| crystal | symmetry | system | method | remark | heat of formation [eV/atom] |
|---|---|---|---|---|---|
| SnZnTeSe | P3m1 | - | rev-vdW-DF2 | - | -0.3 |
| CuAgAl$_{2}$O$_{4}$ | R$\bar{3}$m | m/n superlattice, m = 2, n = 2 | BLYP | doubtful: it includes the strain energy of another functional's geometry | -2.2 |